{"formula": "shorted capacitor of wurtzite Al0.67Sc0.33N (0001) on Pt(111) and under Nb-ended NbN(111)", "case": "8 cation planes thick, ordered alloy with zigzag chains of the rarer cation, fcc Pt and rock-salt NbN strained to fit the film, abrupt single-domain model, polarized away from the top interface, at the interface that the polarization points away from", "xc": "r²SCAN+rVV10", "remark": "not checked against measurements; the top electrode is strained by up to 5.0%", "areal density of contacts between scandium in the film and niobium in the electrode [per nm²]": 10.9, "smallest interatomic separation between film-side Sc and electrode-side Nb [Å]": 3.17, "average Sc–Nb contact length (Sc in the film, Nb in the electrode) [Å]": 3.19}